Compound & Case & Theory & Remark & log10 of the unblocked reaction probability per gas-surface encounter at 300 °C (no blocking by the layer) \\
\hline
the reaction Ru(hfac)2(CO)2* → Ru(hfac)2(CO)* + CO* on Ru(0001) precovered with 3.8 CO per nm² & 1.59 nm² cell, hfac: hexafluoroacetylacetonate & harmonic transition-state theory on r²SCAN+rVV10//rev-vdW-DF2 & the same calculation in rev-vdW-DF2 missed its lab check on clean surfaces' barriers; any barrier to entering the layer is left out; may be too fast, as any rise to the separated fragments isn't counted & 0.0 \\